FeRuO₄ (space group No. 109), fixed FeSbO₄ cell / r2SCAN meta-GGA (remark: doubtful) / magnetic moment: 0.00 μ_B/atom
γ-manganese(II) sulfide, external pressure of 1 GPa / BLYP (remark: not the ground state) / magnetic moment: 2.49 μ_B/atom
FeRh₄AuGa₂ (space group No. 123), under biaxial strain of -1.5% in the (001) plane / HSE06 hybrid DFT / magnetic moment: 0.59 μ_B/atom
BiCrCl₆ (space group No. 5) / r2SCAN+rVV10 / magnetic moment: 0.38 μ_B/atom